Computed values

[r²SCAN+rVV10] Hg3SiS2F6 [P-3m1, no. 164]: magnetic moment = 0.00 μB per atom